Calculated properties

| Formula | Symmetry | Case | lab value | Theory | Remark | Result |
|---|---|---|---|---|---|---|
| MgHgS2 | R3m | Li substituting for Mg, 1 in 7 | - | DFT (LDA) | - | substitutional energy 1.6 eV |
| SbGaSe2Te | Cm, #8 | 2D sheet, 1L nanosheet | - | DFT (LDA) | - | density of states N(E) averaged over approximately EF ± 0.2 eV 0.115 states/eV per atom |
| Nb3CN2 | Amm2, #38 | - | - | PW91 | doubtful: the average over energy may be far from the value at the Fermi level itself, and can even change the other way | density of states N(E) averaged over approximately EF ± 0.4 eV 0.264 states/eV per atom |
| fluorite-type platinum dialuminide | - | - | - | rSCAN | - | density of states N(E) averaged over approximately EF ± 0.2 eV 0.378 states/eV per atom; mean Fermi velocity ⟨vF⟩ 10.37 10⁵ m/s |
| AlSc2N3 | C2/m, #12 | - | - | DFT (LDA) | - | E_f -2.1 eV atom⁻¹ |
| WS2 (tungsten(IV) sulfide) | - | 2D sheet | - | DFT-HSE06 | - | VBM depth below vacuum 6.1 eV |
| GaInTe5 | I-4, #82 | - | - | PET-OMat-S (machine-learned potential) | - | K0 11 GPa |
| ZnCuAgPt | Pmm2, #25 | - | - | DFT-PBEsol | - | transverse sound velocity vt of the polycrystalline aggregate 1.717 km s⁻¹; Debye temperature from elastic constants 239.0 K |
| Ni8GeSi3 | Pm | - | - | r2SCAN+rVV10 | - | density of states N(E) averaged over approximately EF ± 0.4 eV 0.410 states/eV per atom |
| GaIn2P2Sb | P3m1, #156 | neutral Va_P (site 4 of 4), periodic cell with 36 atoms | - | DFT-PBEsol | - | average outward movement of the atoms coordinating the defect site -0.070 Å; maximum atomic displacement in the host lattice 0.843 Å |
| Al2BaTe4 | I422, #97 | (100) surface, film 16.9 angstroms in thickness | - | DFT-PBEsol | - | VBM depth below vacuum 5.4 eV |
| CoFeMo4B4 | P4/m, #83 | - | - | DFT-PBE | - | lattice constant a 5.723 Å; c-axis lattice parameter 3.183 Å |
| zinc-blende mercury(II) selenide | - | (110) surface, film 10.9 angstroms in thickness | bulk HgSe (F-43m): band gap 0.0 eV (zero-gap material) | DFT (LDA) | - | theoretical lowest direct bandgap 0.262 eV |
| SrSbSe2F | P4/nmm, #129 | 2D sheet, 1L nanosheet | - | PBE+D3(BJ) | - | cleaving energy 0.6 J/m2 |
| Cr2WSi6 | C222, #21 | - | - | DFT-PBE | doubtful: it includes the strain energy of another functional's geometry | E_f -0.3 eV atom⁻¹ |
| Mo2P2O | R-3m, #166 | (0001) surface, film 6.2 angstroms in thickness | - | DFT-r2SCAN | - | work function 4.8 eV |
| ordered Ga0.5Al0.5N | R3m, #160 | (11-20) surface, film 6.3 angstroms in thickness | - | DFT-PBE | - | surface energy γ 1.9 J/m2 |
| Ga3P2As | P3m1, #156 | (11-20) surface, film 5.8 angstroms in thickness | - | DFT-PBE | - | VBM depth below vacuum 5.2 eV |
| Al4Sr | I4/mmm, #139 | Ge_Al (5-fold site), with 2.78% germanium | - | DFT-PBEsol | - | density of states N(E) averaged over approximately EF ± 0.4 eV 0.309 states/eV per atom |
| As2Se3 | - | S substituting for Se (site 3 of 3) in a sheet, 1 in 18 | - | vdW-DF2 | - | VBM depth below vacuum 5.4 eV |
| Ni2Al5 | P63/mmc | - | - | rSCAN | - | density of states N(E) averaged over approximately EF ± 0.4 eV 0.337 states/eV per atom |
| Ru5NbTi4 | P4/m, #83 | (101) surface, film 11.2 angstroms in thickness | - | DFT (LDA) | - | density of states N(E) averaged over approximately EF ± 0.2 eV 0.679 states/eV per atom |
| orthorhombic silicon diphosphide | Pbam, #55 | 2D sheet, 2 monolayers | - | r2SCAN+D3(BJ) | - | CBM effective mass 0.26 m_e |
| Li6Cl5Br | P2/m, #10 | neutral Va_Cl (site 2 of 3), periodic cell with 24 atoms | - | PBE+D3(BJ) | - | total spin magnetic moment of the cell 1 μB; maximum spin magnetic moment on a single atom 0.251 μB |